DFT results

HSE06+D3 gives Mg₂Se₄Sn (I-4) a theoretical direct band gap of 2.43 eV, a ρ of 4.36 g/cm³ and a decomposition energy (negative if stable) of 96 meV per atom.